Simulation summary

| Compound | Space group | System | Theory | Remark | Result |
|---|---|---|---|---|---|
| amorphous Hf0.5Zr0.5O2 on amorphous SiO2 | - | Zr atom (bonded to 6 O at 2.03 to 2.44 Å; 2.1 Å from the defect's centre; 4.8 Å into the amorphous Hf0.5Zr0.5O2 from the other interface) at an O vacancy (charge 0; 5.6 Å into the amorphous Hf0.5Zr0.5O2 from the interface) in a stack | r²SCAN ΔSCF on HSE06 geometries | atoms' shifts narrowly missed their lab check; one small model of the interface; includes a wider rearrangement of the stack | Zr 3d core-level shift (CLS) referenced to the same atom in the defect-free cell -1.37 eV |
| GaAlSb2 | P-4m2 | Mg on Al's site, an ordered alloy | DD-RSH-CAM + a hydrogenic model with r²SCAN's band mass | spin-orbit coupling matters here, and is left out; this method missed its lab check | acceptor ionization energy (0/1−) 0.02 eV; trap depth Ec − Et (0/1−) 1.14 eV |
| first transition state in the aqueous oxidation of the Si-C bond of Si(OH)2F-CH2SiH3 (a cluster model of SiC or SiCO) by HO2⁻ | - | 3 further explicit waters, etchant at 1 mol/L, multistep oxidation; at this point: Si-O forms | ωB97M-V/SMD//B3LYP-D4 | - | bond order (Wiberg) of the Si–C linkage to the departing fragment 0.75; intrinsic atomic orbital partial charge on the central silicon atom 1.85 e; q_IAO(leaving C) -1.13 e; Wiberg bond order of the Si–O bond being formed 0.19 |
| 2H-MoSe2 (P63/mmc) with Cl on 6.25% of the Se sites (2.0×10²¹ cm⁻³) | - | bulk layered crystal, periodic array of neutral dopants, at the undoped r2SCAN+rVV10 lattice, site symmetry 3m, no spin-orbit coupling | TASK on r²SCAN+rVV10 geometries | not checked against measurements; another form is close in energy, and other methods may prefer it; its carriers are neither clearly free nor bound; the conduction band edge is ill-defined | energy shift upon doping of the lowest majority-spin level of the split conduction band minimum -0.619 eV; spectral weight of the lowest sublevel of the split conduction band edge (majority spin) 13 %; doping-induced shift of the second-lowest sublevel of the split conduction band edge (majority spin) -0.163 eV; w2 of the split conduction band minimum (majority spin) 53 %; change on doping of the energy of the third-lowest level split off the conduction band edge, majority-spin channel 0.066 eV; third-lowest split CB-edge level spectral weight, majority spin 13 % |
| Si(110):H with a single H on every topmost Si atom | - | O atom (bonded to Ru; one of 2 alike) of intact adsorbed RuO4, coverage 0.80 per nm² | HSE06 ΔSCF on r²SCAN+rVV10 geometries | its lab check passed, but had no case like this; at best metastable, as a reacted form is lower; a bond of the surface opens; less sure, as electrons probably drifted into a level that the hole pulls down | BE(O 1s) relative to E_vac of the surface prior to adsorption (single-line experimental calibration) 535.32 eV |
| reaction Cu(hfac)2(g) + 7/3 Al(CH3)3(g) → CuAl2(s) + 1/3 Al(hfac)(CH3)2(g) + CF2CCHCCF(g) + 19/3 CH3F(g) + 10/3 CO(g) + 2/3 HF(g) | - | hfac: hexafluoroacetylacetonate | rev-vdW-DF2 | this method missed its lab check, putting depositions too far uphill | E_elec(products) − E_elec(reactants) 6.18 eV; reaction Gibbs energy at 200 °C with all gaseous species at partial pressures of 1 bar -0.06 eV; reaction Gibbs energy at 300 °C with all gaseous species at partial pressures of 1 bar -1.30 eV; reaction Gibbs energy at 400 °C with all gaseous species at partial pressures of 1 bar -2.52 eV |
| aluminum phosphide AlP | F-43m | cleavage along the (110) plane, cut between atomic planes 1.94 Å apart, with Al and P outermost on both sides | r2SCAN | - | energy per unit area to pull the two half-crystals rigidly apart by 0.15 Å 0.082 J/m²; energy per unit area to pull the two half-crystals rigidly apart by 0.3 Å 0.283 J/m²; energy per unit area to pull the two half-crystals rigidly apart by 0.45 Å 0.551 J/m²; energy per unit area to pull the two half-crystals rigidly apart by 0.6 Å 0.850 J/m²; energy per unit area to pull the two half-crystals rigidly apart by 0.64 Å 0.932 J/m²; energy per unit area to pull the two half-crystals rigidly apart by 0.8 Å 1.255 J/m² |
| hexagonal La2O3 | P-3m1 | vacant La site next to O-site N (VLa–NO), charge -3, spin 1/2, on the O site with 6 La at a mean 2.73 Å, about C1 symmetry, nucleus: O with 4 La at 2.36 to 2.40 Å, 3.0 Å from the atom with the most spin | r²SCAN on HSE06 geometries | - | ¹⁷O CQ 0.31 MHz; local spin population from Voronoi analysis 0.004 electrons |
| indium phosphide InP | F-43m | Ni_In at the perfect screw dislocation, Burgers vector 1/2⟨110⟩, line along ⟨110⟩, core structure: glide set, reconstructed with a double period, one defect per 16.7 Å of line | r2SCAN | not checked against measurements | charge transition level ε(+1/0) at the dislocation core, relative to the bulk VBM 0.40 eV; charge transition level ε(0/-1) in the bulk, relative to the VBM 0.40 eV |
| the aqueous cleavage of the Hf-O bond of Hf(OH)F2-OHf(OH)3 (a cluster model of HfO2) by H3PO4 | - | 3 further explicit waters, etchant at 1 mol/L, a path on which the metal first binds the new group | ωB97M-V/C-PCM//B3LYP-D4 | this method missed its lab check; the metal has fewer neighbors than in many solids, so may react far more easily than its film; the metal may hold too few waters; ωB97M-V's barriers on metals are below measured ones; forms with a further bridge, which can be much lower, were left out | overall free-energy barrier ΔG‡ (25 °C, largest climb from the reactants or any earlier minimum, even an off-pathway one) 94.3 kJ mol⁻¹; decadic logarithm of the Eyring–Polanyi rate per bond in s⁻¹ at 25 °C with etchant at 1 mol dm⁻³ -3.7 |
| cubic BAs | F-43m | C on As's site next to Si on B's site, charge 0, atom: C with 3 B at 1.72 Å and 1 Si at 1.89 Å, part of the defect | HSE06 ΔSCF on r²SCAN geometries | such values missed their lab check; one k-point can split like atoms by about 0.3 eV | C 1s core-level binding energy shift relative to substitutional C on the As site in charge state -1 0.66 eV |
| pristine Ru(0001) surface | - | reaction W(CO)5* → W(CO)4* + CO* (further dissociation; following W(CO)6 → W(CO)5* + CO*; the grafted W is bonded to four Ru of the surface), 1.01 nm² cell | RPBE//r²SCAN+rVV10 | not checked against measurements; the saddle may be that of another motion | energy barrier from a local minimum to a saddle point, largest along the path 0.16 eV; ΔE‡_rev, largest rise from a minimum to a saddle 0.16 eV |
| single H atom adsorbed on clean TaC(100) | - | - | transition-state theory on rev-vdW-DF2 with r²SCAN+rVV10's prefactor | the same calculation in r2SCAN+rVV10 missed its lab check on barriers | surface-diffusion hop rate per path, lowest-barrier direction, 25 °C 210 s⁻¹; surface-diffusion hop rate per path, lowest-barrier direction, 100 °C 30000 s⁻¹; surface-diffusion hop rate per path, lowest-barrier direction, 250 °C 8.7e+06 s⁻¹; surface-diffusion hop rate per path, lowest-barrier direction, 400 °C 2.1e+08 s⁻¹ |
| a-InGaO (In:Ga = 1:5) | - | O atom (neighbours Ga at 1.89 Å (which has 4 O), Ga at 1.93 Å (5 O), In at 2.25 Å (6 O), Ga at 2.26 Å (5 O)), defect-free, quenched sample 6, 1 eV broadening, energy scale calibrated to ZnO's measured peak | r²SCAN with half a core hole | such values missed their lab check; a learned potential made the glass | onset energy of the oxygen K-edge NEXAFS spectrum at the 0.25 Mb level 532.75 eV; O K-edge XAS intensity-weighted average energy (IWAE, 528–548 eV) 538.97 eV; energy of the 1st of 2 peaks in the oxygen K-edge X-ray absorption spectrum 536.0 eV; position of the 2nd of 2 oxygen K-edge absorption peaks 540.1 eV |
| monoclinic HfO2 | - | Hf-site Ta next to O-site C (TaHf–CO), charge +2, spin 1/2, on the O site with 3 Hf at a mean 2.08 Å, about C1 symmetry, nucleus: O with 3 Hf at 2.05 to 2.10 Å, 2.8 Å from the atom with the most spin | r²SCAN on HSE06 geometries | in a test radical the isotropic part was over 25% off the all-electron value | isotropic ¹⁷O hyperfine constant A_iso -9.36 MHz; ¹⁷O anisotropic hfi parameter (A∥ − a)/2 -3.48 MHz |
| the reaction Hf(NH)F4* → Hf(HF)NF3* on Hf/N-terminated HfN(100) | - | - | rev-vdW-DF2 | this method missed its lab check; no saddle, and the path may rise further | energy of the highest point on the proposed path relative to the adsorbed reactant 3.46 eV |